First-principles data

RPBE//rev-vdW-DF2 run on the reaction chd* → cyclo[CH2CHCHCHCHCH]* + H* on Mo(110) precovered with 1.7 C6H6 per nm², 1.75 nm² cell, chd: 1,3-cyclohexadiene (remark: the clean surface's cell may differ in width) finished: energy of the transition state less that on the clean surface, both relative to the gas = 0.44 eV
RPBE//r2SCAN+rVV10 run on initially clean monoclinic WO3(001) with 1.8 O per nm² each replaced by 2 Br, 1.08 nm² cell finished: shift of the vacuum level from the unmodified surface (against the potential deep in the slab) = 0.19 eV
r2SCAN run on ordered Hf0.5Zr0.5O2 (space group Pc), substitutional carbon impurity at the oxygen site adjacent to a substitutional carbon impurity at the oxygen site (C_O–C_O), an ordered alloy, in its lowest form at each charge (remark: not checked against measurements) finished: relaxation volume (charge +2, Fermi level at the valence band top) = 7.5 Å³, relaxation volume (charge +2, Fermi level at the conduction band bottom) = 11.7 Å³, slope of the formation energy with tensile biaxial strain in the (001) plane (charge +2, Fermi level at the valence band top) = -96 meV/%, slope of the formation energy with tensile strain under uniaxial stress along [100] (charge +2, Fermi level at the valence band top) = 2 meV/%
r2SCAN run on In-Ga-Zn oxide (amorphous, 1:1:2 metal atomic ratio), O atom (bonded to 1 In, 1 Ga and 2 Zn; 2.76 Å from the defect) at two interstitial H from a split H2 (charge 0; as one H on metal and a hydroxyl; the metals nearest to either H are Zn at 1.6 Å, Zn at 2.5 Å, In at 2.6 Å, In at 2.6 Å and In at 2.8 Å) (remark: not checked against measurements; a learned potential made the glass; with the core hole its sign may differ) finished: initial-state O 1s binding-energy shift (relative to its element's mean in the defect-free film) = 0.33 eV, initial-state O 1s binding-energy shift (relative to the same atom without the defect) = -0.29 eV
HSE06 on r2SCAN geometries run on amorphous gallium zinc oxide with an atomic Ga:Zn ratio of 2:1, O atom (bonded to 2 Ga and 1 Zn; 3.09 Å from the defect) at an O vacancy holding one H (charge +1; as H on metal; the missing O was bonded to 2 Ga and 1 Zn; nearest metals Ga at 1.7 Å, Zn at 2.0 Å, Ga at 2.5 Å, Zn at 2.9 Å and Ga at 3.1 Å) (remark: such values missed their lab check; a learned potential made the glass; includes a lasting rearrangement of the glass) finished: quadrupole coupling C_Q of ¹⁷O = 5.59 MHz
optB88-vdW on rev-vdW-DF2 geometries run on clean Ru(0001), ordered monolayer of the phosphonic acid C6H6F9O3P (R-PO(OH)2 → RPO3H* + ½ H2, R = 1H,1H,2H,2H-perfluorohexyl), 3.17 molecules per nm², 2 per cell (remark: this kind of calculation missed its lab check; such changes were mostly too negative; noisy by about 0.05 eV) finished: change in work function on coating = -0.41 eV
RPBE on r2SCAN geometries run on Nb (niobium metal) (space group Im-3m), Mn_i migration (remark: not checked against measurements; a lower path may be missing) finished: solution energy at the highest saddle (against bulk Mn) = 2.54 eV
HSE06 run on antiferrodistortive strontium titanium oxide, substitutional ruthenium impurity at the titanium site (Ru_Ti), charge +2, spin 1, about C1 symmetry, nucleus: O with 1 Ru at 1.87 Å, 1 Ti at 2.12 Å and 3 Sr at 2.71 to 2.81 Å, 1.87 Å from the atom with the most spin (remark: some of the distortion may be the host's own; the sign means little, as η is near 1) finished: quadrupole coupling eQVzz/h of ¹⁷O = 3.10 MHz, field-gradient asymmetry η = 0.98
HSE06 ΔSCF on r2SCAN+rVV10 geometries run on clean InAs(110), surface In atom (bonded to 3 As, and to O of the adsorbate; 0.3 Å below the adsorbate-free surface's top heavy atom) beside the adsorbed product of the step MeOH → OMe* + H* (MeOH dissociates at a bond to H), coverage 0.64 per nm² (remark: its lab check passed, but had no case like this; its calibration, in a metal, may not carry over; the product may have lower forms) finished: core-level In 3d5/2 binding energy (from the vacuum level of the adsorbate-free surface, calibrated to one measured line) = 448.75 eV
PBE0-D3(BJ)//ωB97X-D3(BJ) run on protonolysis reaction Ta(CH3O)I4(g) + CH3OH(g) → Ta(CH3O)2I3(g) + HI(g) (remark: the same calculation in ωB97M-V missed its lab check on transition metals' reaction enthalpies) finished: reaction enthalpy at 298 K = -42.1 kJ/mol
DD-PBE0 on HSE06 geometries run on 3C-SiC (space group F-43m), Be on Si's site, 3C polytype, charge -1, spin 1/2, about C3v symmetry, nucleus: C with 4 Si at 1.88 to 1.90 Å, 2.95 Å from the atom with the most spin, mean of 3 alike finished: isotropic ¹³C hyperfine coupling a = 13.1 MHz, axial ¹³C hyperfine coupling b (A∥ = a + 2b) = 4.98 MHz, net spin on the atom (in its Voronoi cell) = 0.045 electrons
r2SCAN+rVV10//rev-vdW-DF2 run on SiH4* + F* → SiH3* + HF* on Si-terminated TaSi2(10-12) with a F precoverage of 15.7 per nm², 1.53 nm² cell (remark: the same calculation in rev-vdW-DF2 missed its lab check on clean surfaces' barriers; the layer has a lower arrangement that the search missed; the surface itself rearranges; the layer rearranges into a lower form than its reference; the search may have missed a lower arrangement of the layer; may include a further rebuilding of the surface; a lower path, on which other bonds change too, may exist; it binds differently on the clean surface) finished: energy of the transition state less that on the clean surface, both relative to the gas = 1.15 eV